{"compound": "Si(111) surface covered with adsorbed hydrogen", "system": "reaction Si3H8(g) + H* → SiH3* + Si2H6(g) (exchange with a surface group; the molecule's Si atom gives one of its own H atoms to the leaving group, and takes the surface's) at a surface Si atom, 1.15 nm² slab cell", "method": "ωB97M-V//r²SCAN+rVV10", "remark": "not checked against measurements", "reactant adsorption energy (negative if bound) [eV]": -0.39, "energy of reaction between isolated reactants and isolated products [eV]": -0.30, "reaction energy ΔE, separated reactants → adsorbed products (before desorption) [eV]": -0.62, "desorption energy of the gaseous product [eV]": 0.32}
{"compound": "low-cristobalite SiO2(101) carrying 4.9 single silanol (≡Si–OH) sites per nm²", "system": "etch step (*O)SiF3 + CHF3(g) → *OCHF2 + SiF4(g) (CHF3 breaking the last Si-O back bond; once the site has reacted with 2 HF), periodic slab with a lateral area of 1.63 nm²", "method": "HSE06-D3(BJ)//r²SCAN+rVV10", "remark": "not checked against measurements", "E_ads of the reactant (negative if bound) [eV]": -0.30, "E(separated products) − E(separated reactants) [eV]": 0.06, "ΔE_rxn (separated reactants → separated products, best site found) [eV]": 0.01, "energy of the adsorbed products relative to the separated reactants [eV]": -0.34, "desorption energy of the gas-phase product [eV]": 0.40}